tetragonal InBa2O3Cl(100) surface (P4/nmm), 10.5 Å film | DFT-r2SCAN | mean nearest-neighbour distance: 2.401 Å | slab thickness between the outermost nuclei: 8.828 Å | min. internuclear distance: 2.057 Å